Computed values

Formula; System; Functional; Remark; ΔE_vac vs. the unmodified surface (referenced to the potential deep in the slab) [eV]
β-Si3N4(0001) with surface densities of 6.0 nm⁻² OH and 6.0 nm⁻² NH, following replacement of 4.0 nm⁻² OH with Br; 1.50 nm² cell; RPBE//r2SCAN+rVV10; the starting surface has a lower form; -0.16
HCl/Cu2O(111) (7.3 molecules nm⁻² adsorbed on the clean surface); 1.24 nm² cell; rev-vdW-DF2//r2SCAN+rVV10; a rebuilt layer, which a real surface needn't reach; 0.21
initially bare monoclinic HfO2 (-111) surface after exchanging 6.9 O nm⁻² for 2 Br apiece; 1.31 nm² cell; HSE06//r2SCAN+rVV10; a rebuilt layer, which a real surface needn't reach; 2.15
initially bare tetragonal SrTiO3(001), SrO-ended, after adsorbing 14.9 HCl per nm²; 1.21 nm² cell; r2SCAN+rVV10; "a lower structure may exist; a rebuilt layer, which a real surface needn't reach"; 4.27
4H-SiC(11-20), clean before adsorbing 7.5 Cl nm⁻²; 1.07 nm² cell; RPBE//r2SCAN+rVV10; r2SCAN+rVV10 missed its lab check on level shifts; 0.69
hydroxylated m-ZrO2(001) (7.5 bridging OH nm⁻²) after exchange of 0.9 OH nm⁻² for Cl; 1.07 nm² cell; r2SCAN+rVV10; -; 0.33
Br-substituted AlN(0001) (9.0 NH2 replaced per nm², top Al initially 75% NH2-capped and 25% NH3-capped); 1.00 nm² cell; rev-vdW-DF2//r2SCAN+rVV10; "a rebuilt layer, which a real surface needn't reach; the polar slab has an unscreened field"; 3.02
anatase TiO2(001) fluorinated to 4.7 terminal F per nm², following replacement of 1.6 O per nm² with 2 F apiece; 1.28 nm² cell; rev-vdW-DF2//r2SCAN+rVV10; a rebuilt layer, which a real surface needn't reach; 0.08
hydroxylated (111) surface of MgO bearing 13.1 bridging OH groups per nm², following replacement of 9.8 of these groups per nm² with bromine; 0.92 nm² cell; r2SCAN+rVV10; a rebuilt layer, which a real surface needn't reach; 4.32
diamond(100)-(2×1), with one H on each dimer atom, after replacing 4.0 H per nm² by Br; 1.01 nm² cell; r2SCAN+rVV10; this method missed its lab check on level shifts; 1.51
initially bare hexagonal La2O3(0001) after adsorption of 5.8 HCl per nm²; 1.20 nm² cell; rev-vdW-DF2//r2SCAN+rVV10; a rebuilt layer, which a real surface needn't reach; 1.09
initially bare rutile SnO2(110), after adsorbing 3.1 HBr per nm²; 1.29 nm² cell; RPBE//r2SCAN+rVV10; sensitive to the slab's thickness; -0.03
amorphous Si2N2O surface carrying 1.7 NH2, 3.4 OH and 3.4 NH per nm², with 0.8 HF per nm² adsorbed; 1.18 nm² cell; HSE06//r2SCAN+rVV10; "a rebuilt layer, which a real surface needn't reach; one patch of a glass that a learned potential made; the starting surface has a lower form"; 0.12
α-quartz SiO2(10-10) with 7.6 vicinal silanols per nm², after replacing 7.6 OH per nm² by F; 1.31 nm² cell; rev-vdW-DF2//r2SCAN+rVV10; -; 0.86
F-covered GaAs(110) at a coverage of 8.9 F atoms/nm², starting from the clean surface; 1.35 nm² cell; rev-vdW-DF2//r2SCAN+rVV10; "a rebuilt layer, which a real surface needn't reach; r2SCAN+rVV10 missed its lab check on level shifts"; 1.29
α-Al2O3(1-102) (initially bare) after replacement of 0.8 O/nm² with 2 Br per O; 1.22 nm² cell; rev-vdW-DF2//r2SCAN+rVV10; -; 0.84
Ge(111), with one H on each top Ge atom, after adsorbing 1.6 HF per nm²; 1.25 nm² cell; HSE06//r2SCAN+rVV10; "a rebuilt layer, which a real surface needn't reach; r2SCAN+rVV10 missed its lab check on level shifts"; 0.60